First-principles data

Q: What does r2SCAN+rVV10 give for a free-standing (011) film of 8 cation layers cut from polar orthorhombic (Pca21) ZrO2 (polar axis c, with 2 H2O taken up on each face and 1 × (H⁺ taken off on the positive face and H⁺ added on the negative face) per 38 Å² cell) (remark: not checked against measurements; the bare film is only metastable)?
A: The energy change from the bare film (per cell, taking up H2O, negative if favorable) is -7.315 eV.